First-principles data

Ir on Si's site in beta-Si3N4 (P63/m) (net spin 1 μB at charge -4 and 0 μB at charge -5) was studied in HISS (remark: an unsure charge correction; such values missed their lab check), where its relaxation energy in charge state -4, from the equilibrium geometry of charge state -5 equals 0.81 eV, its S (q = -4, from the q = -5 geometry) equals 18, its effective phonon frequency ħΩ for charge state -4 in the -4/-5 configuration coordinate diagram equals 37 meV, its relaxation energy in charge state -5, from the equilibrium geometry of charge state -4 equals 0.87 eV, its S (q = -5, from the q = -4 geometry) equals 18 and its effective phonon frequency ħΩ for charge state -5 in the -4/-5 configuration coordinate diagram equals 40 meV. Within r2SCAN, an O atom (bonded to 1 In and 2 Ga; 3.55 Å from the defect) at interstitial H (charge -1; as H on metal; nearest metals Zn at 1.6 Å, Zn at 1.7 Å, Ga at 2.5 Å, Ga at 2.8 Å and In at 3.5 Å) in amorphous InGaZnO₄ (a-InGaZnO₄) (remark: not checked against measurements; a learned potential made the glass; usually not the lowest form at this charge; includes a lasting rearrangement of the glass; without the cell's charged background, about 0.2 eV higher per unit of positive charge; with the core hole its sign may differ) is found to have a ΔEB(O 1s, initial state) with respect to the pristine-film O average of 0.76 eV and an initial-state ΔBE(O 1s) vs. the same atom without the defect of 0.12 eV. N-decorated O vacancy near the interface of amorphous SiO₂ on amorphous InGaZnO₄ (interface model 2) (1.2 Å into the amorphous InGaZnO4 from interface 1) was studied in HSE06 (remark: one site in one model), where its net spin moment, q = +3 equals 2 μ_B, its nearest-neighbour distance of the N atom (N–O), q = +3 equals 1.227 Å, its IAO atomic charge of N for the defect in charge state +3 equals -0.33 e and its peak single-atom spin from Hirshfeld population analysis, on N, in the +3 charge state equals 0.90 μ_B. Within r2SCAN, glide by [001] on the (110) slip plane of RuTi (Pm3̄m, cubic) (remark: not checked against measurements) is found to have an unstable stacking energy, atoms relaxed only perpendicular to the fault plane of 2234 mJ/m², a normalised shear displacement at the peak of the γ-line, out-of-plane relaxation only of 0.5 and an ideal shear strength (atoms relaxed only normal to the slip plane) of 23.96 GPa. Within rev-vdW-DF2//r²SCAN+rVV10, the reaction O-H* + HfI4 → O-HfI3* + HI at a full inhibitor layer of butylphosphonic acid (bound by BuPO3H2 + OH* → PC4H10O3* + H2O; 3.3 per nm²), less one molecule per cell, on amorphous HfO2 with 6.7 OH per nm² (1.19 nm² cell) (remark: not checked against measurements; one patch of a glass that a learned potential made) is found to have an energy of the separated products relative to the separated reactants of -0.23 eV. Within transition-state theory on HSE06-D3(BJ)//r²SCAN+rVV10, tris(cyclopentadienyl)lanthanum adsorbed on OH-terminated amorphous SiO₂ (4.1 OH nm⁻²) (1.45 nm² cell, gas at 10 Pa) (remark: not checked against measurements; one patch of a glass that a learned potential made; the slab has a lower form) is found to have a base-10 logarithm of the equilibrium fractional coverage of the intact adsorbate at 250 °C, without reactions of -0.1. MeOH adsorbed on bare Co(0001) (coverage 1.19 per nm², intact) was studied in r²SCAN+rVV10, where its slab deformation energy equals 0.08 eV, its adsorbate deformation energy equals 0.01 eV, its interaction energy between the distorted adsorbate and distorted surface equals -0.79 eV, its Ec^nl contribution to E_ads equals -0.22 eV, its ZPE change on adsorption equals 0.04 eV and its highest harmonic wavenumber of the adsorbate equals 3715 cm-1. Within TASK on r²SCAN geometries, Sb-doped SiGe (F-43m, 3.7×10²⁰ cm⁻³, 1.56% of Ge sites substituted) (ordered alloy, periodic array of neutral dopants, at the undoped r2SCAN lattice, no spin-orbit coupling) (remark: the same calculation in HSE06 missed its lab check) is found to have a calculated ΔEg on doping (host-like band edges) of -0.021 eV. the gas-phase reaction Al(CH3CH(CH3)O)(CH3)2 + Si(NH2)4 → Al(CH3CH(CH3)O)(CH3)(NH2) + Si(CH3)(NH2)3 (second reactant: a molecular model of an amino group; surface modeled: silicon nitride) was studied in transition-state theory with Eckart tunneling on ωB97M-V//ωB97X-D3(BJ) (remark: not checked against measurements; the pair has a much lower bound form, so the molecule may stay on the site instead; another of the model's groups binds in the highest saddle, which may lie too low), where its log₁₀ of the second-order rate constant (cm³ molecule⁻¹ s⁻¹) in the infinite-pressure limit at 100 °C equals -22.4, its log₁₀ of the second-order rate constant (cm³ molecule⁻¹ s⁻¹) in the infinite-pressure limit at 200 °C equals -21.4, its log₁₀ of the second-order rate constant (cm³ molecule⁻¹ s⁻¹) in the infinite-pressure limit at 300 °C equals -20.7 and its log₁₀ of the second-order rate constant (cm³ molecule⁻¹ s⁻¹) in the infinite-pressure limit at 400 °C equals -20.2. the reaction Ti(N(CH3)2)Cl2* → Ti(N(CH3)2)Cl* + Cl* on N/Ti-terminated TiN(100) was studied in harmonic transition-state theory on optB88-vdW//rev-vdW-DF2 (remark: the same calculation in rev-vdW-DF2 missed its lab check on barriers), where its log10 kf(200 °C) in s⁻¹ equals 2.7, its log10 kf(300 °C) in s⁻¹ equals 4.4, its log10 kf(400 °C) in s⁻¹ equals 5.7 and its lg(k_rev/s⁻¹) at 300 °C, site-normalised, unit coverages equals 9.8. a Cu adatom on Ag(111) was studied in PBEsol (remark: the same calculation in r2SCAN+rVV10 missed its lab check on metal adatoms), where its adatom adsorption energy E_ads (gas-phase atom as zero, negative if bound) equals -2.755 eV. A surface Mo atom (bonded to 10 Mo, and to Mo of the adsorbate; 0.1 Å below the adsorbate-free surface's top heavy atom; one of 2 alike) beside the adsorbed product of the step MoCl3* → MoCl2* + Cl* (earlier: MoCl5 dissociates at its bond to Cl, then the fragment gives Cl to the face) on bare Mo(110) surface (coverage 0.89 per nm²) was studied in r²SCAN on r²SCAN+rVV10 geometries (remark: the product may have lower forms), where its ground-state q_Bader(Mo) equals 0.00 e, its Bader charge on Mo in the core-hole state, including the charge of the hole equals -0.47 e and its highest minus lowest initial-state Mo 3d5/2 core-level shift (CLS) among like atoms equals 0.25 eV. A Cl atom (in Cl5W; bonded to W; Cl-W 2.25 Å; one of 2 alike) of reacted WCl6 (split into Cl5W (on Ir and O) and Cl (on Ir)) on Ir(111), with a quarter layer of O in fcc hollows (2×2) (coverage 0.98 per nm²) was studied in r²SCAN ΔSCF on r²SCAN+rVV10 geometries (remark: its lab check passed, but had no case like this; other products may be lower), where its Cl 2p3/2 XPS peak position on a Fermi-referenced binding-energy scale calibrated with one measured line equals 197.99 eV. Within LAK on r²SCAN geometries, an In atom (bonded to 6 O; 3.46 Å from the defect) at interstitial H (charge +1; as a hydroxyl; nearest metals In at 2.7 Å, In at 2.8 Å, In at 3.1 Å, In at 3.2 Å and In at 3.2 Å) in amorphous In₂O₃ (a-In₂O₃) (remark: such values missed their lab check, which had only other elements; a learned potential made the glass; includes a lasting rearrangement of the glass) is found to have a quadrupole coupling constant C_Q of ¹¹⁵In of -260 MHz. the aqueous Ga(OH)₂(H₂O)-AsH₂ + H₃PO₄ reaction (Ga–As cleavage, GaAs cluster model) (6 further explicit waters, etchant at 1 mol/L, a path on which the metal first binds the new group) was studied in PBE0-D3(BJ)/SMD//B3LYP-D4 (remark: this method missed its lab check; the change with temperature is unreliable; the metal has fewer neighbors than in many solids, so may react far more easily than its film; the metal may hold too few waters; ωB97M-V's barriers on metals are below measured ones), where its per-bond log10 TST rate (rate in s⁻¹) for 1 M etchant at T = 80 °C equals 1.9 and its per-bond log10 TST rate (rate in s⁻¹) for 1 M etchant at T = 160 °C equals 3.8. the polar Pca2₁ phase of ZrO₂ with 3.12 cat.% Mg and compensating vacancies on 1.56% of O sites ((111) film at +2% biaxial strain, one quasi-random Zr31MgO63 cell, single domain, axis 1 the long one and 3 along the polarization as counted from fluorite) was studied in r²SCAN+rVV10 (remark: not checked against measurements), where its piezoelectric stress coefficient e33 equals -1.28 C/m2, its piezoelectric stress coefficient e31 equals -2.11 C/m2, its piezoelectric stress coefficient e32 equals -1.98 C/m2, its piezoelectric stress coefficient e15 equals -0.31 C/m2 and its piezoelectric stress coefficient e24 equals 0.81 C/m2. Within r²SCAN+rVV10//rev-vdW-DF2, MoH (P63/mmc) (remark: not checked against measurements) is found to have an enthalpy of formation at 298 K from solid Mo and H₂ gas at 1 bar (harmonic approximation) of -0.019 eV per atom. Within HSE06, Al on Si's site next to interstitial H in 4H-SiC (P63mc) (4H polytype, charge -1, spin 1/2, on the quasi-cubic site of Si, about Cs symmetry, nucleus: Si with 4 C at 1.88 to 1.89 Å, 3.98 Å from the atom with the most spin) (remark: this charge is never the stable one; the isotropic part lacks core polarization) is found to have a ²⁹Si Fermi contact term of -30.3 MHz and an anisotropic ²⁹Si hyperfine constant b (A∥ = a + 2b) of -2.94 MHz. Within ωB97M(2)//PBE0-D3(BJ), the gas-phase reaction Ir(Me-amd)(chd) → Ir(chd) + Me-amd (Me-amd: N,N'-dimethylacetamidinato, chd: 1,3-cyclohexadiene) (remark: not checked against measurements) is found to have a bond-breaking enthalpy at 298 K of 498.3 kJ mol⁻¹. a free pair of neutral zirconium and indium atoms (lowest electronic state found) was studied in scalar-relativistic r²SCAN, where its energy of the second-lowest electron configuration found relative to the lowest at r = 0.8 Å equals 0.50 eV, its energy of the second-lowest electron configuration found relative to the lowest at r = 0.9 Å equals 0.45 eV, its energy of the second-lowest electron configuration found relative to the lowest at r = 1 Å equals 0.31 eV, its energy of the second-lowest electron configuration found relative to the lowest at r = 1.1 Å equals 0.13 eV, its energy of the second-lowest electron configuration found relative to the lowest at r = 1.2 Å equals 0.01 eV and its energy of the second-lowest electron configuration found relative to the lowest at r = 1.3 Å equals 0.07 eV. Within PBE0-D3(BJ), the gas-phase reaction GeMe(NH2)3 → GeMe(NH2)2 + NH2 (remark: not checked against measurements) is found to have a bond-breaking enthalpy at 298 K of 353.7 kJ mol⁻¹ and an entropy of reaction at 298 K and 1 bar of 177 J/(mol K). Within scalar-relativistic CCSD(T), a free pair of neutral iron and palladium atoms (lowest electronic state found, head-on collision, by centre-of-mass energy) (remark: not checked against measurements) is found to have a minimum approach distance at an energy of 100 eV of 1.031 Å, a minimum approach distance at an energy of 300 eV of 0.811 Å, a minimum approach distance at an energy of 1000 eV of 0.603 Å and a minimum approach distance at an energy of 3000 eV of 0.4269 Å. the aqueous-phase oxidation of GeH₃-SnH₃ (a cluster representing GeSn) at the Ge-Sn bond by the HO₂⁻ ion (3 further explicit waters, etchant at 1 mol/L, one-step oxidation) was studied in LC-ωPBE-D3(BJ)/SMD//B3LYP-D4 (remark: this method missed its lab check; the change with temperature is unreliable), where its per-bond log10 TST rate (rate in s⁻¹) for 1 M etchant at T = 80 °C equals -8.3. Within scalar-relativistic r²SCAN, a free pair of neutral niobium and hafnium atoms (lowest electronic state found, classical scattering by the repulsive part of the potential, by centre-of-mass energy) (remark: not checked against measurements) is found to have a cross section for momentum transfer at an energy of 100 eV of 4.74 Å², a cross section for momentum transfer at an energy of 300 eV of 3.16 Å², a cross section for momentum transfer at an energy of 1000 eV of 1.86 Å² and a cross section for momentum transfer at an energy of 3000 eV of 1.04 Å². Within PBEsol at r²SCAN's lattice, the C-Si pair (C(O)–Si(Al)) in alpha-aluminum(III) oxide (R3̄c, rhombohedral) (charge -1, C1 symmetry, local vibrational mode: the 2nd highest of 2) (remark: its lab check passed, but had no case like this) is found to have a harmonic vibrational frequency of 941 cm-1. the gas-phase fragmentation pathway [PO]⁻ → [O]⁻ + P was studied in ωB97M-V//ωB97X-D3(BJ) (remark: not checked against measurements), where its dissociation energy at 0 K equals 5.81 eV. a free pair of neutral fluorine and strontium atoms (lowest electronic state found, relative to the separate atoms) was studied in scalar-relativistic Hartree-Fock (remark: not checked against measurements), where its interatomic potential energy U(r) at r = 1 Å equals 51.65 eV, its interatomic potential energy U(r) at r = 1.1 Å equals 31.97 eV, its interatomic potential energy U(r) at r = 1.2 Å equals 19.78 eV, its interatomic potential energy U(r) at r = 1.3 Å equals 11.74 eV, its interatomic potential energy U(r) at r = 1.4 Å equals 6.202 eV and its interatomic potential energy U(r) at r = 1.5 Å equals 2.340 eV. the reaction CoH(PF3)4(g) + SiH3N(CH3)2(g) → CoSi(s) + 4 PF3(g) + CH3NCH2(g) + 5/2 H2(g) was studied in optB88-vdW//rev-vdW-DF2 (remark: this method missed its lab check, putting depositions too far uphill), where its reaction energy from total electronic energies equals 2.36 eV, its reaction free energy at 200 °C with each gas at 1 bar equals -1.90 eV, its reaction free energy at 300 °C with each gas at 1 bar equals -2.68 eV and its reaction free energy at 400 °C with each gas at 1 bar equals -3.46 eV. Within DD-r²SCAN, the F-O pair (Fᵢ–Oᵢ) in diamond cubic elemental silicon (in its lowest form at each charge) is found to have a minimum principal component of the elastic dipole tensor, charge state -1, Fermi level at the valence band maximum (positive for expansion) of 2.6 eV, an intermediate principal value of the force dipole tensor (elastic dipole, positive for dilation of the crystal) in the -1 charge state, EF at the valence band top of 5.2 eV and a largest eigenvalue of the defect force-dipole tensor at charge -1, with the Fermi level at the valence band edge (positive when the defect expands the lattice) of 18.8 eV. Within r2SCAN, Hf-site Pt in ordered Hf₀.₅Zr₀.₅O₂ (Pc, monoclinic) (polar orthorhombic phase, Hf and Zr in alternate (001) planes, charge -2, atom: Zr with 7 O at 2.04 to 2.33 Å and 1 Pt at 2.86 Å, 2.9 Å from the defect) is found to have a Zr Bader charge q (ground state) of 2.63 e and a Bader charge difference Δq of Zr (defective minus pristine crystal) of -0.04 e. Within r²SCAN with HSE06 band edges, Ti-site Sb in tetragonal perovskite barium metatitanate (with the pure elements as reservoirs) (remark: the perfect host is probably unstable at 0 K; not checked against measurements) is found to have a formation energy for EF in the middle of the band gap of 4.89 eV and a favoured charge state with the Fermi energy at the middle of the band gap of 1 e. Within TASK on r²SCAN geometries, Si (Fd-3m) with As on 0.463% of the Si sites (2.3×10²⁰ cm⁻³) (periodic array of neutral dopants, at the undoped r2SCAN lattice, no spin-orbit coupling) (remark: not checked against measurements) is found to have a height of the Fermi level above the conduction band bottom in the undoped crystal with the same free-electron density and a uniform neutralising background of 0.123 eV.